DFT results

AuInGeSe$_{3}$ (Cmcm, No. 63) / DFT (r2SCAN) / electron occupation of the 5d subshell per gold atom: 9.5 / centre of gravity of the occupied Au 5d states with respect to the top of the valence band: -3.99 eV / electron occupation of the 5s subshell per indium atom: 1.0 / centre of gravity of the occupied In 5s states with respect to the top of the valence band: -6.23 eV / electron occupation of the 5p subshell per indium atom: 1.6 / electron occupation of the 4s subshell per germanium atom: 1.9
NiPtCu (Imm2, No. 44) / DFT (r2SCAN) / magnetization: 0.35 T / spin polarization at the Fermi level: -56 %